First-principles data

Within r2SCAN+SOC, a N dopant on a S site (next to 1 Mg and 3 Ti) in Ti3ScMg2S8 (No. 166) (site fraction 1/16) is found to have a substitution energy of 0.73 eV.

A C dopant on a Si site (next to 4 Mo, 2 Si and 4 Ti) in Mo2Ti4Si5 (No. 15) (site fraction 1/20) was studied in r2SCAN, where its substitution energy equals 3.39 eV.

Within PET-MAD-S 1.6 (machine-learned potential), a Cd dopant on an In site in InIrY2 (No. 123) (site fraction 1/8) is found to have a substitution energy of 0.42 eV.

Within HSE06, a Hg dopant on an Al site in AlPd2Nb (No. 123) (site fraction 1/8) is found to have a substitution energy of 2.17 eV.